First-principles data

ωB97X-D3(BJ) gives gaseous GeF2(OH)2⁺ (doublet, cation of: difluorodihydroxygermane) an energy of zero-point vibrations of 0.828 eV, a lowest vibrational frequency in the harmonic approximation of 34 cm⁻¹ and a maximum harmonic vibrational wavenumber of 3789 cm⁻¹.